amorphous SiO2 with a surface OH density of 4.1 nm⁻², band of the Si-O stretch of OH bonded to Si (mixed with the Si-O stretch of O bonded to Ru and Si; the highest in wavenumber of 3 such; one mode per cell) at the reacting site after the step O-H* + O-Ru(C5H5)* → (O)2Ru* + CpH (earlier: RuCp2 binds at O-H and loses Cp as CpH), 1.5 nm² surface cell / PBEsol (remark: not checked against measurements; one small patch, and a learned potential made the glass; the product may have lower forms) / infrared intensity per cell for polarization perpendicular to the surface: 19 km/mol